First-principles data

Ag3GeS4 (Pmn21), uniaxial strain ε = -2% along [001] / DFT-r2SCAN / density of states within about 0.4 eV of the Fermi level 0.610 states/eV per atom / energy relative to the unstrained cell 1.652 meV/atom / uniaxial stress, positive in tension -1.165 GPa
TaCu2Al5 (I4/mmm), at 6 GPa / rev-vdW-DF2 / density of states within about 0.2 eV of the Fermi level 0.362 states/eV per atom
CdLaAu2Zn2 (P-3m1) / DFT-PBEsol (remark: doubtful: it relaxed to a cell whose proportions differ from the given one's by over 8%) / formation energy -0.47 eV/atom
HNiSe2 (Pmn21), on the lattice of HNiS2 / BEEF-vdW / reflectance at 589 nm 54.40 % / refractive index at 589 nm 2.170 / extinction coefficient at 589 nm 2.998 / refractive index at 193 nm 1.544 / extinction coefficient at 193 nm 1.073
CaPt2GaPb (P4/nmm), under biaxial strain of -2.4% in the (001) plane / DFT (LDA) / calculated band gap 0.00 eV
ScFe2AlO6 (P4/mmm) / DFT-r2SCAN / density 4.517 g/cm³ / mean distance to the nearest neighbour 2.007 Å / lattice constant a 5.268 Å / lattice constant c 3.704 Å / mean distance from the Sc site to its 12 nearest neighbours 2.595 Å
SnH3Cl (Cmc21) / rev-vdW-DF2 (remark: doubtful: it includes the strain energy of another functional's geometry) / formation energy -0.13 eV/atom
MnCu2 (Pnma), on the lattice of MnPt2 / BEEF-vdW / density of states within about 0.4 eV of the Fermi level 0.640 states/eV per atom / largest spin moment on one atom 3.790 μB
Pt4Ni3Sn (I4/mmm), spins alternating (100) planes / DFT-r2SCAN / net magnetic moment 0.00 μB/atom
PtPd2In (P4/mmm) / DFT-HSE06 / calculated band gap 0.00 eV
ScRh4In3 (Pmmm) / SCAN (remark: doubtful: it includes the strain energy of another functional's geometry) / formation energy -0.68 eV/atom
Ca2Ag7AuP4 (Pm) / DFT-PBEsol / calculated band gap 0.00 eV
PrSCl (P4/nmm) / TASK / largest spin moment on one atom 1.877 μB
Hg5Se3Te2 (Imm2) / SevenNet-l3i5 (machine-learned potential) / shear modulus (Hill average) 11.58 GPa / Young's modulus (Hill average) 31.50 GPa / Poisson's ratio (Hill average) 0.361 / longitudinal speed of sound in a polycrystal 2.666 km/s / transverse speed of sound in a polycrystal 1.244 km/s / elastic Debye temperature 129.8 K
Ti7Cr (I4/mmm) / r2SCAN+rVV10 / formation energy 0.16 eV/atom
MgHgZnTe3 (Imm2) / SevenNet-l3i5+D3(BJ) (machine-learned potential) / shear modulus (Hill average) 13.35 GPa / Young's modulus (Hill average) 36.19 GPa / Poisson's ratio (Hill average) 0.355 / longitudinal speed of sound in a polycrystal 3.202 km/s / transverse speed of sound in a polycrystal 1.518 km/s / elastic Debye temperature 159.9 K